Simulation summary

Within PBE0, Sc2AlGaO6 (R3) (remark: doubtful: it includes the strain energy of another functional's geometry) is found to have an energy of mixing from ScAlO3 and ScGaO3 in the R3c structure of 4.343 meV/atom.